Relaxed structures from a DFT study of these cases:
- C on O's site with added H near the interface of amorphous HfO2 on amorphous InGaZnO4
- C on O's site near the interface of amorphous HfO2 on amorphous InGaZnO4

They can include metastable forms and reference structures, such as a clean host or a free molecule. Learned potentials proposed many of the starting structures, and made any amorphous part.

A periodic cell (CGa20HHf40In20O159Zn20, charge -1), relaxed in r2SCAN:
261
Lattice="11 0 0 0 11 0 0 0 26.3517" pbc="T T T"
O 7.869 1.053 0.053
O 6.064 8.407 0.118
In 1.737 9.328 0.235
O 4.385 5.725 0.45
O 5.192 0.093 0.461
Ga 0.893 4.366 0.718
O 3.448 8.279 0.687
In 9.51 2.197 0.884
O 10.402 5.631 0.896
Zn 5.271 2.033 0.995
O 0.219 7.997 1.124
O 7.651 9.802 1.541
Zn 7.008 7.535 1.611
O 7.207 5.459 1.707
In 4.857 9.587 1.829
In 1.906 1.072 1.911
In 9.72 9.602 1.876
O 0.768 10.325 1.857
O 0.813 2.889 1.998
O 1.867 5.405 1.982
Zn 7.297 0.62 2.085
O 3.693 2.172 2.183
In 3.671 6.615 2.246
O 6.677 2.452 2.325
Ga 9.022 5.551 2.25
O 8.818 7.496 2.316
Ga 0.679 6.804 2.47
O 9.267 3.7 2.624
O 9.278 0.9 2.674
O 5.393 7.779 2.795
O 3.229 10.483 2.837
Zn 2.968 3.786 2.888
Zn 6.235 4.215 2.921
O 2.001 7.866 3.14
O 5.883 10.893 3.403
O 4.537 4.872 3.456
O 10.49 5.968 3.647
Ga 1.638 9.659 3.583
Zn 4.266 0.975 3.715
In 0.135 3.883 3.794
Zn 8.236 2.479 3.863
O 10.369 9.344 3.948
O 1.257 0.686 4.097
O 7.709 6.027 4.529
In 9.167 7.642 4.529
O 2.024 4.035 4.581
In 10.249 0.413 4.659
In 5.834 7.236 4.77
Ga 6.889 10.428 4.849
O 3.716 6.83 4.898
O 6.826 3.305 4.997
O 7.342 8.698 4.978
O 10.158 2.7 5.179
O 8.236 0.694 5.287
O 3.805 1.818 5.379
O 2.111 9.501 5.421
In 3.7 4.812 5.542
Ga 7.307 4.839 5.879
Zn 5.528 2.153 6.05
In 2.075 0.715 6.096
Ga 3.025 8.04 6.054
O 6.007 0.126 6.305
O 5.683 5.634 6.309
O 9.925 7.584 6.486
O 0.046 10.854 6.582
O 4.798 8.483 6.654
Zn 0.402 8.871 6.79
Ga 10.659 3.121 6.92
Ga 7.878 0.997 7.159
O 0.098 4.853 7.334
O 1.861 7.46 7.318
O 8.368 4.908 7.384
Ga 4.931 10.149 7.439
O 1.112 2.111 7.489
O 3.345 4.559 7.574
Ga 9.769 6.147 7.58
O 6.55 2.255 7.699
Zn 5.623 7.005 7.715
O 3.209 10.764 7.684
O 9.301 2.212 7.847
Zn 1.766 5.659 8.017
O 8.63 10.675 8.182
In 10.582 0.498 8.659
O 7.267 7.303 8.663
O 0.594 9.418 8.778
In 7.814 3.506 8.945
O 5.854 10.429 8.962
Zn 2.026 2.422 9.128
Ga 2.337 10.073 9.18
Ga 4.233 4.628 9.265
O 4.556 6.567 9.253
O 10.302 6.647 9.323
In 7.633 9.232 9.251
Zn 5.507 1.418 9.395
O 3.906 2.762 9.606
O 1.575 0.564 9.881
O 6.102 4.545 9.983
O 2.428 5.549 10.013
Ga 10.926 8.294 10.068
O 3.58 9.064 10.079
O 7.156 2.022 10.306
O 9.08 3.987 10.55
Ga 3.183 7.254 10.526
In 6.355 6.666 10.552
O 9.307 8.991 10.581
O 10.031 1.081 10.682
O 1.198 3.033 10.804
Ga 9.638 5.71 10.785
O 4.918 0.685 11.121
O 1.403 7.942 11.14
O 6.511 8.819 11.055
Ga 4.956 9.866 11.175
In 8.182 0.712 11.521
Ga 1.77 4.62 11.537
O 8.193 6.446 11.601
Zn 0.607 0.401 11.746
In 3.387 2.006 11.658
Zn 6.695 3.343 11.754
O 0.057 5.3 11.875
O 4.546 6.848 11.866
In 10.326 3.09 12.038
O 3.506 4.098 12.052
H 2.624 10.815 12.282
In 8.7 8.432 12.567
O 10.954 9.736 12.626
C 2.317 0.656 12.922
Ga 4.467 5.356 12.905
O 4.452 9.519 12.925
O 7.41 2.004 13.007
Ga 0.983 8.221 13.029
O 6.157 4.589 13.141
O 8.04 10.425 13.099
O 10.436 1.536 13.399
O 2.026 6.568 13.436
O 10.377 7.319 13.439
O 1.138 3.733 13.489
Zn 5.673 8.313 13.608
Zn 7.864 5.718 13.657
O 7.325 7.565 13.844
O 9.425 4.455 13.895
Zn 10.056 10.649 14.017
Hf 0.205 5.55 14.109
Zn 3.242 10.331 14.209
Hf 1.306 1.922 14.392
Hf 7.291 0.925 14.709
O 4.233 5.457 14.745
O 1.834 8.767 14.713
O 5.538 2.216 15.157
Hf 2.957 7.056 15.277
Hf 5.675 4.196 15.384
O 4.7 8.112 15.36
O 0.555 0.187 15.529
O 8.821 10.791 15.522
O 7.362 5.137 15.617
O 8.343 2.302 15.777
O 2.758 2.425 15.802
O 1.636 5.536 15.832
O 5.941 10.765 15.767
O 0.059 2.702 15.93
O 10.184 5.927 15.884
Hf 9.152 4.191 16.139
O 3.26 10.605 16.134
Hf 9.924 1.089 16.587
Hf 4.422 1.181 16.563
Hf 1.262 9.664 16.73
Hf 5.776 8.983 16.822
O 7.457 7.99 16.958
O 2.341 7.782 17.137
O 10.746 8.194 17.133
O 5.393 4.304 17.333
Hf 1.693 3.275 17.412
Hf 0.545 6.332 17.413
O 10.836 4.272 17.637
O 8.283 4.592 17.942
O 10.417 10.549 17.866
O 5.801 1.45 18.044
O 5.035 7.378 17.968
Hf 9 8.725 18.144
O 3.426 2.26 18.244
Hf 6.726 6.07 18.155
O 9.288 1.939 18.323
O 2.162 10.206 18.395
O 2.06 5.08 18.538
O 5.031 9.913 18.549
O 0.99 1.926 18.649
O 7.895 10.358 18.594
Hf 3.498 8.467 19.037
Hf 5.175 3.201 19.133
O 8.098 7.148 19.209
Hf 9.778 3.761 19.293
O 10.569 6.082 19.313
Hf 9.626 0.4 19.661
Hf 2.506 0.814 19.688
O 5.818 5.27 19.717
O 1.647 7.734 19.718
Hf 6.267 0.237 19.753
O 9.948 8.87 19.994
O 6.796 2.488 20.156
O 4.508 1.256 20.372
Hf 1.367 5.716 20.351
O 8.607 4.769 20.549
O 0.467 0.15 20.634
O 2.955 9.905 20.639
O 0.388 4 20.725
O 4.241 7.584 20.686
O 9.639 2.194 20.78
O 4.129 3.814 20.783
O 8.068 0.164 20.942
Hf 9.247 6.687 20.912
Hf 0.77 9.092 21.047
O 2.231 1.977 21.384
O 5.954 9.906 21.456
Hf 4.661 5.698 21.591
Hf 7.507 3.516 21.726
O 0.148 6.998 21.756
Hf 0.341 2.224 21.874
O 7.881 7.817 21.862
O 2.53 5.894 21.977
Hf 4.094 2.316 22.311
O 6.503 5.186 22.293
Hf 4.161 9.205 22.266
Hf 7.875 9.767 22.404
O 2.06 8.661 22.617
O 10.052 9.536 22.581
O 4.005 0.21 22.842
O 6.131 2.399 22.867
O 8.953 5.652 22.877
O 5.082 7.375 23.106
O 4.144 4.277 23.212
O 8.673 2.908 23.274
Hf 1.526 6.926 23.439
O 0.594 0.81 23.462
O 0.376 3.39 23.522
Hf 7.239 6.716 23.562
O 8.502 0.109 24.016
O 7.245 8.752 24.128
O 3.24 2.11 24.288
Hf 9.679 4.424 24.353
Hf 10.385 10.414 24.378
O 3.946 9.261 24.525
O 6.11 0.297 24.557
Hf 7.277 2 24.585
O 0.089 6.019 24.611
O 2.957 6.331 24.703
Hf 4.113 0.241 24.867
O 5.888 5.824 24.895
O 0.604 8.634 24.895
Hf 1.188 2.067 25.006
Hf 4.014 4.354 25.179
O 8.481 6.345 25.281
Hf 4.578 7.416 25.336
O 8.243 3.598 25.643
O 5.572 3.048 25.705
Hf 7.268 10.029 25.793
O 10.774 0.822 25.927
O 10.752 3.365 25.939
Hf 10.155 7.284 25.876
O 9.293 9.256 25.911
O 2.267 3.697 26.002
O 2.374 0.395 26.116
Zn 6.892 4.871 26.256

A periodic cell (CGa20HHf40In20O159Zn20, net moment 1 μB), relaxed in r2SCAN:
261
Lattice="11 0 0 0 11 0 0 0 26.3517" pbc="T T T"
O 7.864 1.04 0.06
O 6.046 8.394 0.114
In 1.722 9.31 0.237
O 4.373 5.705 0.446
O 5.173 0.086 0.464
Ga 0.873 4.343 0.718
O 3.433 8.262 0.677
In 9.518 2.173 0.887
O 10.377 5.6 0.893
Zn 5.234 2.024 1.001
O 0.208 7.966 1.123
O 7.621 9.781 1.54
Zn 6.978 7.509 1.606
O 7.178 5.435 1.701
In 4.836 9.569 1.821
O 0.742 10.301 1.848
In 1.878 1.05 1.904
In 9.694 9.574 1.859
O 0.755 2.852 1.985
O 1.841 5.371 1.992
Zn 7.268 0.606 2.068
O 3.656 2.159 2.192
Ga 8.993 5.523 2.241
In 3.639 6.601 2.222
O 8.789 7.467 2.305
O 6.627 2.432 2.352
Ga 0.652 6.776 2.476
O 9.258 0.864 2.641
O 9.225 3.673 2.637
O 5.359 7.757 2.792
O 3.197 10.454 2.829
Zn 2.946 3.774 2.904
Zn 6.189 4.214 2.912
O 1.982 7.836 3.135
O 5.841 10.871 3.389
O 4.502 4.881 3.47
O 10.457 5.943 3.647
Ga 1.609 9.627 3.574
Zn 4.226 0.945 3.711
In 0.102 3.857 3.786
Zn 8.156 2.465 3.853
O 10.335 9.31 3.927
O 1.221 0.647 4.089
O 7.666 6.012 4.531
In 9.128 7.622 4.52
In 10.194 0.394 4.596
O 1.988 4.008 4.591
In 5.79 7.213 4.766
Ga 6.843 10.403 4.829
O 3.671 6.83 4.941
O 6.771 3.293 5.02
O 7.3 8.677 4.982
O 8.172 0.701 5.223
O 10.165 2.664 5.184
O 3.739 1.761 5.381
O 2.069 9.463 5.427
In 3.646 4.818 5.554
Ga 7.265 4.831 5.885
In 2.021 0.657 6.084
Zn 5.433 2.18 6.051
Ga 2.995 8.032 6.108
O 5.972 0.116 6.304
O 5.64 5.62 6.321
O 9.912 7.551 6.478
O 10.97 10.772 6.502
O 4.764 8.482 6.689
Zn 0.387 8.83 6.78
Ga 10.609 3.093 6.927
Ga 7.735 0.991 7.085
O 0.065 4.805 7.408
O 8.338 4.911 7.385
O 1.822 7.468 7.388
Ga 4.887 10.155 7.449
O 0.985 1.973 7.571
O 3.278 4.528 7.579
Ga 9.75 6.132 7.588
O 6.454 2.263 7.699
Zn 5.57 6.985 7.723
O 3.154 10.742 7.684
O 9.183 2.194 7.766
Zn 1.73 5.648 8.077
O 8.477 10.612 8.056
In 10.409 0.431 8.452
O 7.216 7.283 8.675
O 0.588 9.551 8.836
In 7.785 3.492 8.917
O 5.774 10.425 9.003
Zn 1.96 2.378 9.151
In 7.57 9.21 9.247
Ga 2.369 10.061 9.236
Ga 4.193 4.58 9.261
O 4.507 6.501 9.253
O 10.259 6.696 9.329
Zn 5.483 1.408 9.412
O 3.893 2.719 9.559
O 6.085 4.515 9.981
O 2.383 5.463 10.066
Ga 10.901 8.354 10.081
O 3.61 8.981 10.05
O 2.031 0.565 10.18
O 7.147 1.998 10.281
O 10.032 0.944 10.426
In 6.328 6.624 10.546
Ga 3.152 7.189 10.529
O 9.005 3.996 10.587
O 9.269 9.038 10.607
Ga 9.621 5.717 10.777
O 1.176 2.886 10.877
O 1.388 7.913 11.095
O 6.491 8.791 11.075
Ga 4.932 9.855 11.148
O 5.037 0.682 11.24
In 8.243 0.65 11.368
Zn 0.599 0.6 11.533
In 3.373 1.92 11.546
Ga 1.685 4.487 11.588
O 8.174 6.452 11.621
Zn 6.802 3.363 11.706
O 10.998 5.283 11.912
O 4.542 6.788 11.87
O 3.468 4.01 12.07
In 9.96 3.204 12.369
O 0.223 9.909 12.543
H 2.52 10.856 12.507
In 8.603 8.461 12.568
O 7.977 2.172 12.886
Ga 4.459 5.267 12.87
O 4.322 9.431 12.858
Ga 1.042 8.306 12.986
O 7.993 10.496 13.03
O 6.172 4.534 13.12
C 2.61 0.721 13.172
O 10.824 1.522 13.203
O 10.385 7.476 13.408
O 2.012 6.682 13.466
Zn 5.582 8.239 13.527
O 1.176 3.89 13.561
Zn 7.793 5.759 13.669
O 7.265 7.596 13.866
O 9.41 4.556 13.954
Zn 10.356 10.701 14.002
Hf 0.218 5.692 14.126
Zn 3.376 10.21 14.351
Hf 1.457 2.108 14.464
Hf 7.457 0.952 14.614
O 4.257 5.51 14.707
O 1.842 8.831 14.777
O 5.695 2.245 15.051
Hf 2.974 7.096 15.292
O 4.683 8.214 15.332
Hf 5.669 4.221 15.378
O 9.018 10.877 15.379
O 0.706 0.285 15.572
O 7.348 5.171 15.63
O 8.472 2.335 15.728
O 6.135 10.823 15.738
O 2.926 2.582 15.811
O 1.645 5.599 15.84
O 0.149 2.766 15.911
O 10.193 5.991 15.904
Hf 9.165 4.257 16.177
O 3.463 10.651 16.221
Hf 4.568 1.264 16.534
Hf 10.034 1.149 16.595
Hf 5.79 9.058 16.803
Hf 1.255 9.677 16.766
O 7.464 8.052 16.949
O 2.36 7.809 17.157
O 10.765 8.22 17.154
O 5.384 4.257 17.318
Hf 0.575 6.368 17.45
Hf 1.77 3.329 17.457
O 10.865 4.295 17.64
O 10.442 10.569 17.841
O 8.286 4.619 17.945
O 5.044 7.391 17.914
O 5.857 1.456 18.053
Hf 6.715 6.105 18.151
Hf 9.004 8.738 18.155
O 9.324 1.968 18.31
O 3.47 2.272 18.257
O 2.189 10.208 18.399
O 1.028 1.927 18.598
O 2.089 5.111 18.556
O 5.095 9.895 18.586
O 7.936 10.391 18.593
Hf 3.52 8.475 19.036
Hf 5.206 3.209 19.158
O 8.089 7.165 19.205
Hf 9.801 3.782 19.304
O 10.57 6.087 19.319
Hf 9.632 0.418 19.655
Hf 2.543 0.822 19.677
O 5.811 5.282 19.694
O 1.649 7.742 19.713
Hf 6.289 0.23 19.781
O 9.956 8.879 19.992
O 6.826 2.498 20.174
O 4.54 1.261 20.376
Hf 1.371 5.738 20.382
O 8.606 4.777 20.539
O 0.476 0.159 20.615
O 2.978 9.914 20.634
O 0.412 4 20.71
O 4.248 7.579 20.676
O 9.657 2.205 20.773
O 4.142 3.817 20.79
Hf 9.245 6.687 20.917
O 8.089 0.163 20.952
Hf 0.773 9.107 21.048
O 2.248 1.974 21.371
O 5.97 9.907 21.469
Hf 4.658 5.702 21.599
Hf 7.529 3.525 21.746
O 0.148 6.993 21.759
Hf 0.358 2.216 21.874
O 7.886 7.811 21.868
O 2.534 5.908 21.994
Hf 4.106 2.318 22.321
O 6.5 5.187 22.285
Hf 4.163 9.209 22.269
Hf 7.886 9.76 22.413
O 2.06 8.668 22.61
O 10.062 9.532 22.576
O 4.011 0.211 22.843
O 6.14 2.405 22.875
O 8.944 5.624 22.867
O 5.077 7.369 23.104
O 4.14 4.274 23.215
O 8.689 2.883 23.28
O 0.598 0.799 23.453
O 0.387 3.383 23.515
Hf 1.517 6.941 23.458
Hf 7.236 6.705 23.566
O 8.503 0.096 24.022
O 7.248 8.74 24.13
O 3.244 2.107 24.292
Hf 9.675 4.41 24.358
Hf 10.388 10.405 24.38
O 3.944 9.254 24.517
O 6.108 0.288 24.562
Hf 7.282 1.985 24.59
O 0.082 6.008 24.61
O 2.943 6.324 24.708
Hf 4.109 0.232 24.871
O 5.88 5.817 24.892
O 0.599 8.616 24.891
Hf 1.187 2.056 25.001
Hf 3.997 4.34 25.182
O 8.476 6.328 25.271
Hf 4.571 7.405 25.327
O 8.232 3.588 25.64
O 5.561 3.045 25.72
Hf 7.259 10.014 25.795
O 10.775 0.806 25.919
O 10.741 3.344 25.926
Hf 10.143 7.265 25.877
O 9.29 9.243 25.915
O 2.255 3.68 26.01
O 2.365 0.379 26.111
Zn 6.858 4.834 26.254

A periodic cell (CGa20HHf40In20O159Zn20, charge +1), relaxed in r2SCAN:
261
Lattice="11 0 0 0 11 0 0 0 26.3517" pbc="T T T"
O 7.861 1.055 0.074
O 6.025 8.415 0.121
In 1.697 9.342 0.241
O 4.349 5.714 0.419
O 5.161 0.11 0.475
Ga 0.856 4.346 0.719
O 3.411 8.288 0.657
In 9.516 2.166 0.893
O 10.361 5.602 0.851
Zn 5.205 2.041 1.01
O 0.187 7.963 1.144
Zn 6.926 7.489 1.599
O 7.605 9.797 1.553
O 7.144 5.433 1.683
In 4.833 9.585 1.826
In 1.861 1.075 1.898
In 9.665 9.53 1.879
O 0.712 10.31 1.869
O 0.715 2.855 1.98
O 1.813 5.37 2.021
Zn 7.238 0.606 2.119
O 3.629 2.205 2.226
Ga 8.977 5.521 2.186
In 3.605 6.618 2.156
O 8.729 7.445 2.328
O 6.575 2.433 2.382
Ga 0.64 6.799 2.519
O 9.204 3.69 2.6
O 9.202 0.917 2.704
O 5.301 7.752 2.796
O 3.188 10.504 2.797
Zn 6.159 4.223 2.909
Zn 2.956 3.825 2.956
O 1.992 7.848 3.153
O 4.508 4.95 3.528
O 5.815 10.86 3.462
O 10.428 5.941 3.644
Ga 1.644 9.657 3.56
Zn 4.216 0.981 3.725
Zn 8.159 2.483 3.843
In 0.07 3.855 3.777
O 10.237 9.274 3.952
O 1.169 0.65 4.098
In 9.028 7.578 4.539
In 10.144 0.35 4.612
O 1.955 3.99 4.634
O 7.582 5.93 4.581
In 5.704 7.066 4.738
Ga 6.748 10.315 4.928
O 7.167 8.574 5.029
O 6.785 3.203 5.076
O 3.615 6.801 5.091
O 10.066 2.686 5.162
O 8.132 0.562 5.306
O 3.731 1.756 5.438
O 2.136 9.53 5.39
In 3.568 4.783 5.664
Ga 7.207 4.753 5.952
In 1.99 0.615 6.083
Zn 5.456 2.102 6.076
Ga 2.952 8.091 6.162
O 5.553 5.494 6.407
O 5.927 0.026 6.457
O 9.801 7.516 6.51
O 10.908 10.745 6.539
Zn 0.23 8.83 6.828
Ga 10.55 3.108 6.891
O 4.664 8.473 6.884
Ga 7.746 0.924 7.118
O 0.03 4.806 7.432
O 8.29 4.863 7.446
O 1.701 7.564 7.38
O 0.946 1.969 7.476
Ga 9.679 6.102 7.63
Ga 4.774 10.144 7.621
O 6.504 2.223 7.733
O 9.197 2.161 7.796
O 3.135 4.484 7.755
Zn 5.471 6.918 7.77
O 3.033 10.742 7.789
Zn 1.653 5.798 8.14
O 8.435 10.645 8.242
In 10.419 0.484 8.521
Zn 2.157 2.945 8.545
O 7.116 7.324 8.71
O 0.441 9.547 8.879
In 7.814 3.389 8.983
O 5.599 10.495 9.239
O 4.482 6.335 9.34
In 7.476 9.225 9.349
Ga 2.243 9.951 9.29
Zn 5.517 1.419 9.361
O 3.985 2.558 9.379
O 10.135 6.682 9.399
Ga 4.37 4.451 9.489
O 6.218 4.449 10.012
O 3.609 8.902 9.954
O 1.98 5.901 10.073
Ga 10.783 8.328 10.136
O 7.056 1.838 10.438
O 1.341 3.081 10.352
O 1.955 0.297 10.456
O 10.007 1.003 10.542
O 8.972 3.893 10.646
In 6.356 6.61 10.581
Ga 3.161 7.214 10.592
O 9.175 9.076 10.717
Ga 9.575 5.624 10.837
O 6.398 8.821 11.145
In 2.943 1.993 11.197
O 1.323 8.214 11.16
Ga 4.785 9.791 11.204
O 3.628 4.235 11.385
Ga 1.682 4.592 11.357
In 8.236 0.477 11.465
Zn 0.434 0.169 11.557
O 8.165 6.411 11.669
O 4.678 0.602 11.79
Zn 6.894 3.243 11.804
O 10.965 5.073 11.915
O 4.6 6.775 11.889
In 10.021 3.033 12.349
Ga 4.438 5.165 12.746
In 8.765 8.503 12.786
O 4.104 9.176 12.818
O 10.855 9.772 12.76
O 8.197 2.077 12.938
C 3.812 1.058 12.953
Ga 1.018 8.29 13.035
O 0.341 1.542 13.074
O 6.113 4.398 13.095
O 7.957 10.468 13.217
O 1.675 3.912 13.298
O 2.013 6.671 13.407
O 10.444 7.281 13.385
Zn 5.569 8.137 13.433
H 4.483 1.727 13.513
Zn 7.761 5.721 13.602
O 9.5 4.477 13.919
O 7.289 7.584 13.862
Hf 0.315 5.542 14.071
Zn 3.437 10.362 14.172
Zn 10.773 10.907 14.219
Hf 1.973 2.17 14.273
O 4.173 5.425 14.549
O 1.867 8.883 14.716
Hf 7.794 0.931 14.776
O 6.072 2.238 15.162
Hf 2.989 7.098 15.202
O 4.761 8.03 15.281
Hf 5.539 4.162 15.371
O 9.424 0.036 15.522
O 7.251 5.142 15.493
O 1.145 0.355 15.573
O 3.459 2.718 15.649
O 0.754 2.851 15.665
O 8.92 2.435 15.756
O 1.733 5.511 15.814
O 10.27 5.998 15.819
O 6.503 10.829 15.893
Hf 9.054 4.404 16.112
O 3.946 10.531 16.063
Hf 4.871 1.219 16.534
Hf 10.51 1.428 16.739
Hf 5.719 9.084 16.715
Hf 1.222 9.633 16.766
O 7.416 8.049 16.961
O 2.307 7.782 17.068
O 10.728 8.202 17.139
Hf 2.001 3.436 17.279
O 5.404 4.364 17.328
Hf 0.58 6.344 17.376
O 10.839 4.148 17.493
O 10.604 10.633 17.82
O 8.243 4.706 17.912
O 4.991 7.444 17.917
O 6.016 1.524 18.107
Hf 6.668 6.175 18.149
Hf 8.976 8.743 18.128
O 1.136 1.895 18.224
O 3.57 2.304 18.184
O 2.349 10.228 18.249
O 9.391 1.947 18.344
O 2.088 5.136 18.488
O 5.149 9.944 18.561
O 7.997 10.409 18.62
Hf 3.54 8.508 19.021
Hf 5.265 3.263 19.17
O 10.579 6.052 19.225
O 8.087 7.208 19.21
Hf 9.812 3.798 19.254
Hf 9.637 0.398 19.646
Hf 2.599 0.839 19.59
O 5.79 5.363 19.71
O 1.661 7.78 19.672
Hf 6.325 0.235 19.789
O 9.981 8.908 19.952
O 6.858 2.587 20.224
O 4.573 1.285 20.337
Hf 1.373 5.758 20.327
O 0.535 0.193 20.519
O 8.623 4.799 20.491
O 0.453 3.989 20.611
O 2.986 9.967 20.584
O 4.247 7.635 20.682
O 9.697 2.215 20.769
O 4.152 3.842 20.766
Hf 9.244 6.695 20.878
O 8.099 0.187 20.972
Hf 0.778 9.144 21.016
O 2.273 1.994 21.279
O 5.984 9.914 21.476
Hf 4.655 5.736 21.586
O 0.145 6.983 21.699
Hf 0.393 2.233 21.846
Hf 7.581 3.594 21.789
O 2.525 5.921 21.948
O 7.937 7.819 21.887
Hf 4.123 2.343 22.294
O 6.486 5.225 22.28
Hf 4.163 9.237 22.255
Hf 7.892 9.776 22.421
O 10.09 9.569 22.545
O 2.058 8.683 22.572
O 4.019 0.246 22.826
O 8.912 5.553 22.833
O 6.152 2.451 22.889
O 5.069 7.398 23.097
O 4.128 4.296 23.189
O 8.718 2.86 23.305
O 0.61 0.813 23.429
Hf 1.517 6.949 23.416
O 0.405 3.405 23.488
Hf 7.239 6.716 23.564
O 8.504 0.09 24.033
O 7.235 8.753 24.133
O 3.242 2.138 24.274
Hf 9.675 4.416 24.363
Hf 10.399 10.421 24.369
O 3.941 9.285 24.495
O 6.107 0.304 24.57
Hf 7.29 1.996 24.591
O 0.079 6.03 24.566
O 2.937 6.346 24.676
Hf 4.109 0.258 24.862
O 5.877 5.845 24.886
O 0.602 8.637 24.886
Hf 1.185 2.074 24.981
Hf 3.973 4.35 25.156
O 8.496 6.354 25.231
Hf 4.563 7.432 25.297
O 8.212 3.614 25.633
O 5.536 3.07 25.733
Hf 7.262 10.028 25.802
O 10.783 0.807 25.906
O 10.733 3.338 25.913
Hf 10.155 7.279 25.855
O 9.289 9.248 25.922
O 2.238 3.699 26.007
O 2.365 0.407 26.113
Zn 6.796 4.806 26.249
